DFT results

HSE06 hybrid DFT predicts that KCaMnBr5 (#15) has a calculated band gap of 5.21 eV.